Computed values

[DFT (PBEsol)] TiSn₂GeO₈ (#2): formation energy referenced to the C2/m phases of Sn₃GeO₈ and Ti₃GeO₈ = 12.21 meV atom⁻¹